Computed values

Within rev-vdW-DF2, an ordered monolayer of the carboxylic acid C5H10O2 (R-COOH → RCOO* + ½ H2, R = butyl) on clean Nb(110) (5.21 molecules per nm², 2 per cell) (remark: this kind of calculation missed its lab check; such changes were mostly too negative; a carboxylate has bent over, and binds through its carbon too) is found to have a work-function modification Δϕ due to the coating of -1.18 eV.
An ordered monolayer of the phosphonic acid C6H7O3P (R-PO(OH)2 → RPO3* + H2, R = phenyl) on clean Pt(111) (3.75 molecules per nm², 1 per cell) was studied in r2SCAN+rVV10 on rev-vdW-DF2 geometries (remark: this kind of calculation missed its lab check; such changes were mostly too negative), where its work-function modification Δϕ due to the coating equals -1.63 eV.
Within optB88-vdW on rev-vdW-DF2 geometries, an ordered monolayer of the alcohol C4H10O (R-OH → RO* + H*, R = butyl, H* on a surface anion) on bare wurtzite ZnO(101̄0) (2.98 molecules per nm², 1 per cell) (remark: this kind of calculation missed its lab check; such changes were mostly too negative) is found to have a ΔΦ (vacuum level shift, no band bending) of -0.47 eV.
Within r2SCAN+rVV10 on rev-vdW-DF2 geometries, an ordered monolayer of the carboxylic acid C12H24O2 (R-COOH → RCOO* + H*, R = undecyl, H* on a surface anion) on bare rutile TiO2(110) (2.61 molecules per nm², 1 per cell) (remark: this kind of calculation missed its lab check; sensitive to the slab's thickness; such changes were mostly too negative) is found to have a ΔΦ (vacuum level shift, no band bending) of -1.50 eV.
Within rev-vdW-DF2, an ordered monolayer of the alkyne C20H38 (R-C≡CH → RCC* + ½ H2, R = octadecyl) on clean Co(0001) (4.76 molecules per nm², 1 per cell) (remark: this kind of calculation missed its lab check; such changes were mostly too negative) is found to have a work-function modification Δϕ due to the coating of -1.38 eV.
Within BEEF-vdW on rev-vdW-DF2 geometries, an ordered monolayer of the phosphonic acid C7H9O3P (R-PO(OH)2 → RPO3H* + ½ H2, R = benzyl) on clean Rh(111) (4.02 molecules per nm², 2 per cell) (remark: this kind of calculation missed its lab check; such changes were mostly too negative) is found to have a work-function modification Δϕ due to the coating of -1.46 eV.
An ordered monolayer of the sulfonic acid C4H10O3S (R-SO3H → RSO3* + ½ H2, R = butyl) on clean Ni(111) (3.85 molecules per nm², 1 per cell) was studied in r2SCAN+rVV10 on rev-vdW-DF2 geometries (remark: this kind of calculation missed its lab check; such changes were mostly too negative), where its work-function modification Δϕ due to the coating equals -0.41 eV.
Within BEEF-vdW on rev-vdW-DF2 geometries, an ordered monolayer of the thiol C2H6S (R-SH → RS* + H*, R = ethyl, H* on a surface anion) on bare AlN(10-10) (4.32 molecules per nm², 2 per cell) (remark: this kind of calculation missed its lab check; such changes were mostly too negative) is found to have a ΔΦ (vacuum level shift, no band bending) of -0.38 eV.
Within rev-vdW-DF2, an ordered monolayer of the thiol C10H5F17S (R-SH → RS* + ½ H2, R = 1H,1H,2H,2H-perfluorodecyl) on bare θ-TaN(0001), ending in Ta (2.69 molecules per nm², 1 per cell) (remark: this kind of calculation missed its lab check; such changes were mostly too negative) is found to have a work-function modification Δϕ due to the coating of -0.76 eV.
An ordered monolayer of the thiol C11H24OS (R-SH → RS* + ½ H2, R = 11-hydroxyundecyl) on clean Al(111) (4.15 molecules per nm², 2 per cell) was studied in BEEF-vdW on rev-vdW-DF2 geometries (remark: this kind of calculation missed its lab check; such changes were mostly too negative; a thicker slab binds a little more weakly), where its work-function modification Δϕ due to the coating equals -0.89 eV.
Within r2SCAN+rVV10 on rev-vdW-DF2 geometries, an ordered monolayer of the phosphonic acid C7H9O3P (R-PO(OH)2 → RPO3H* + H*, R = benzyl, H* on a surface anion) on bare monoclinic HfO2(-111) (2.29 molecules per nm², 1 per cell) (remark: this kind of calculation missed its lab check; such changes were mostly too negative; protons moved, so the layer isn't quite the equation's product) is found to have a ΔΦ (vacuum level shift, no band bending) of -0.86 eV.
Within BEEF-vdW on rev-vdW-DF2 geometries, an ordered monolayer of the alcohol C4H10O (R-OH → RO* + H*, R = butyl, H* on a surface anion) on pristine (110) surface of rutile SnO₂ (2.33 molecules per nm², 1 per cell) (remark: this kind of calculation missed its lab check; sensitive to the slab's thickness; such changes were mostly too negative) is found to have a ΔΦ (vacuum level shift, no band bending) of -1.19 eV.
Within rev-vdW-DF2, an ordered monolayer of the carboxylic acid C7HF5O2 (R-COOH → RCOO* + ½ H2, R = pentafluorophenyl) on clean Ir(111) (3.14 molecules per nm², 2 per cell) (remark: this kind of calculation missed its lab check; such changes were mostly too negative) is found to have a work-function modification Δϕ due to the coating of -0.35 eV.
Within optB88-vdW on rev-vdW-DF2 geometries, an ordered monolayer of the phosphonic acid C18H39O3P (R-PO(OH)2 → RPO3H* + ½ H2, R = octadecyl) on adsorbate-free TiN(100) (3.2 molecules per nm², 2 per cell) (remark: this kind of calculation missed its lab check; such changes were mostly too negative; noisy by about 0.05 eV) is found to have a work-function modification Δϕ due to the coating of 0.36 eV.
An ordered monolayer of the phosphonic acid C12H27O3P (R-PO(OH)2 → RPO3H* + ½ H2, R = dodecyl) on bare Ta(110) (3.72 molecules per nm², 2 per cell) was studied in r2SCAN+rVV10 on rev-vdW-DF2 geometries (remark: this kind of calculation missed its lab check; such changes were mostly too negative), where its work-function modification Δϕ due to the coating equals -2.53 eV.